Task: estimate the r2SCAN molecular dynamics result for one impact of a neutral 25 eV H atom on initially bare Si(100), with buckled dimers (p(2×2)), after adding 10.2 Cl per nm² (incident along the normal, aimed at a point 0.1 Å from the highest Si atom, on a line that passes 1.85 Å from Cl 1.0 Å above the top and 0.10 Å from Si at the top, slab at 0 K) (remark: not checked against measurements; the pseudopotentials make the closest collision's repulsion too low; one trajectory, not a mean).
Answer: kinetic energy of the scattered H 22.01 eV, percentage of initial kinetic energy retained by the reflected hydrogen 88.1 %, polar emission angle of reflected hydrogen, measured from the target normal 24 ° and angle between the incident and final velocities of the scattered H 156 °